Simulation summary

[LDA on r²SCAN+rVV10 geometries] a free-standing (001) film of 2 cation layers cut from monoclinic (P21/c) ZrO2, with 2 H2O taken up on each face per 27 Å² cell (remark: the same calculation in r2SCAN+rVV10 missed its lab check): E_surf (mean of both faces, relative to the crystal and free H2O at 0 K) = -0.4 J/m², binding energy per adsorbed H2O relative to the pristine film (negative for favorable binding) = -1.991 eV
[r²SCAN on r²SCAN+rVV10 geometries] slab model of the cubic HfO2 (110) surface (Fm-3m, free-standing, 5 cation layers), adsorbate-free, no symmetry breaking allowed (remark: not checked against measurements; keeps its phase only while its symmetry is held): E_surf (mean of both faces) = 1.7 J/m², E_rel (reference: bulk monoclinic P21/c) = 1009.8 meV per cation, absolute electrostatic potential energy difference between the vacuum regions on either side of the slab = 0.00 eV
[RPBE//rev-vdW-DF2] Al3Ni2(11-20) (space group P-3m1, No. 164), axes: 4.0 × 4.0 × 4.9 Å (remark: not checked against measurements): E_surf = 1.5 J/m²
[r²SCAN+rVV10] cubic MgO (110) slab model (rock salt, Fm-3m, 16 cation layers, no substrate), zero adsorbate coverage (remark: not checked against measurements): E_surf (mean of both faces) = 2.7 J/m², energy relative to the bulk rock salt (Fm-3m) phase = 261.5 meV per cation, absolute electrostatic potential energy difference between the vacuum regions on either side of the slab = 0.00 eV
[r²SCAN+rVV10 on rescaled PBEsol geometries] Mo(411) (space group Im-3m, No. 229), non-reconstructed, misoriented from the (211) plane (remark: not checked against measurements): E_surf = 3.7 J/m² [experimental value: Mo (bcc, Im-3m): mean surface energy 2.2 J/m²]
[r²SCAN+rVV10] vacuum-separated Hf0.5Zr0.5O2 (010) slab containing 6 cation planes and constructed from the non-centrosymmetric orthorhombic structure (space group Pca2_1), spontaneous polarization along c, Hf/Zr/Hf/Zr plane sequence, top and bottom surfaces each with 2 NH3 added per 27 Å² (remark: not checked against measurements): E_surf (mean of both faces, relative to the crystal and free NH3 at 0 K) = 0.5 J/m², relative energy ΔE taking the bulk m-phase (P21/c) and isolated NH3 at 0 K as zero = 173.9 meV per cation, E(parent bulk) − E(monoclinic P21/c bulk) = 38.7 meV per cation, binding energy per adsorbed NH3 relative to the pristine film (negative for favorable binding) = -1.419 eV
[PBEsol] AlRu (space group Pm-3m, No. 221), (5 -1 1) surface, unreconstructed, vicinal to Al-ended (100), third lowest-energy edge termination in PBEsol at midway chemical potentials, whose least coordinated atom is Al with 7 neighbours, with 1 fewer Al atom per period than the crystal and its terraces would have (remark: not checked against measurements): E_surf (chemical potentials midway between the pure elements' limits) = 2.1 J/m²
[LDA on r²SCAN+rVV10 geometries] a free-standing (10-10) film of 4 cation layers cut from wurtzite (P63mc) GaN, bare (remark: not checked against measurements): E_surf (mean of both faces) = 1.9 J/m², energy above the bulk wurtzite phase (P63mc) = 492.9 meV per cation, absolute electrostatic potential energy difference between the vacuum regions on either side of the slab = 0.00 eV
[r²SCAN+rVV10//rev-vdW-DF2] AlCu(100) (space group C2/m, No. 12), outer planes as cut: Al/Cu/AlCu/Cu at depths of 0.0/0.1/1.2/2.3 Å, axes: 12.1 × 4.1 × 6.9 Å (remark: not checked against measurements): E_surf = 1.6 J/m²
[one-shot HSE06 on r²SCAN+rVV10 orbitals and geometries] a free-standing (0001) film of 7 cation layers cut from wurtzite (P63mc) AlN, 2×2 cell, with 3 × (OH⁻ added on the positive face and H⁺ added on the negative face) per 33 Å² cell (remark: not checked against measurements): E_surf (mean of both faces, relative to the crystal and free H2O at 0 K) = 0.0 J/m², total energy referenced to the bulk P63mc wurtzite crystal and isolated H2O molecules (T = 0 K) = -4.5 meV per cation
[r²SCAN on r²SCAN+rVV10 geometries] a free-standing (0001) film of 8 cation layers cut from α (corundum, R-3c) Al2O3, indexed on a 4.8 × 4.8 × 13.0 Å cell, with 1 × (O replaced by NH) on each face per 20 Å² cell (remark: not checked against measurements): E_surf (mean of both faces, relative to the crystal and free NH3 and H2O at 0 K) = 3.2 J/m², energy relative to the bulk α (corundum, R-3c) phase and free NH3 and H2O at 0 K = 492.6 meV per cation, substitution energy relative to the clean slab, per O replaced by NH, with NH3 as reactant and H2O as by-product (negative if exothermic) = 1.602 eV
[optB88-vdW//rev-vdW-DF2] NiSi(201) (space group Pnma, No. 62), outer planes as cut: Ni/Si/Ni/Si at depths of 0.0/0.1/0.3/0.6 Å, axes: 5.2 × 3.4 × 5.6 Å (remark: not checked against measurements): E_surf = 2.1 J/m²
[PBEsol] NTi (space group Fm-3m, No. 225), N-ended (111) surface, reconstruction not included (remark: not checked against measurements): E_surf (chemical potentials midway between the pure elements' limits) = 3.8 J/m²
[LDA on rescaled PBEsol geometries] MoSi2, (3 2 -3) surface, C11b structure, unreconstructed, vicinal to (110) (remark: not checked against measurements): E_surf = 2.7 J/m²
[LDA on rescaled PBEsol geometries] Ru (space group P63/mmc), (2-1-10) surface, unreconstructed, terrace ending in a close pair of planes, vicinal to (10-10), lowest-energy edge termination in PBEsol, whose least coordinated atom is Ru with 7 neighbours (remark: not checked against measurements): E_surf = 4.1 J/m²
[r²SCAN on r²SCAN+rVV10 geometries] a free-standing (001) film of 8 cation layers cut from rutile (P42/mnm) SnO2, bare (remark: not checked against measurements): E_surf (mean of both faces) = 2.1 J/m², energy relative to bulk rutile (P42/mnm) = 748.9 meV per cation, absolute electrostatic potential energy difference between the vacuum regions on either side of the slab = 0.00 eV
[one-shot HSE06 on r²SCAN+rVV10 orbitals and geometries] free-standing α-PbO2-type (Pbcn) GeO2(100) slab with 6 cation layers, indexing cell: 4.3 × 5.3 × 4.8 Å, adsorbates: none (remark: not checked against measurements): E_surf (mean of both faces) = 1.6 J/m², energy relative to bulk rutile (P42/mnm) = 549.1 meV per cation, energy of the parent bulk crystal relative to bulk rutile (P42/mnm) = 115 meV per cation
[optB88-vdW//rev-vdW-DF2] SiTi(001) (space group Pnma, No. 62), outer planes as cut: Si/Ti/Ti/Si at depths of 0.0/0.1/1.4/1.5 Å, axes: 6.5 × 3.6 × 5.0 Å (remark: not checked against measurements): E_surf = 2.5 J/m²
[LDA on r²SCAN+rVV10 geometries] 6-cation-layer rutile (P42/mnm) TiO2(100) slab in vacuum, under +2% biaxial strain, clean surfaces (remark: not checked against measurements): E_surf (mean of both faces, relative to the equally strained crystal) = 1.0 J/m², absolute electrostatic potential energy difference between the vacuum regions on either side of the slab = 0.00 eV
[optB88-vdW//rev-vdW-DF2] AlMo3(210) (space group Pm-3n, No. 223), outer planes as cut: AlMo4/Mo/Al/Mo at depths of 0.0/0.6/1.1/1.7 Å (remark: not checked against measurements): E_surf (at mid-range chemical potentials) = 3.1 J/m²
[optB88-vdW//rev-vdW-DF2] Ni2Si(100) (space group Pnma, No. 62), outer planes as cut: Ni/Ni/Si/Si at depths of 0.0/0.6/0.9/1.2 Å, axes: 5.0 × 3.7 × 7.0 Å (remark: not checked against measurements): E_surf = 1.8 J/m²
[PBEsol on r²SCAN+rVV10 geometries] (010)-oriented freestanding β-Ga2O3 (C2/m) film 10 cation layers thick, orientation given for a 12.2 × 3.0 × 5.8 Å bulk cell, each surface carrying 10 adsorbed H2O per 69 Å² (remark: the same calculation in r2SCAN+rVV10 missed its lab check): E_surf (mean of both faces, relative to the crystal and free H2O at 0 K) = -1.1 J/m², binding energy per adsorbed H2O relative to the pristine film (negative for favorable binding) = -1.053 eV
[RPBE//rev-vdW-DF2] ZrAl3 (space group I4/mmm), (101) surface, outer planes as cut: Al/Al/Al/Al at depths of 0.0/0.5/1.0/1.5 Å, number 1 by rising energy of 2 such terminations, which differ deeper down, axes: 4.0 × 4.0 × 17.3 Å (remark: not checked against measurements): E_surf (at mid-range chemical potentials) = 1.5 J/m²
[optB88-vdW//rev-vdW-DF2] Al3Nb(103) (space group I4/mmm, No. 139), outer planes as cut: Al/Al/Al/Nb at depths of 0.0/0.6/1.2/1.7 Å, axes: 3.8 × 3.8 × 8.6 Å (remark: not checked against measurements): E_surf (at mid-range chemical potentials) = 1.7 J/m²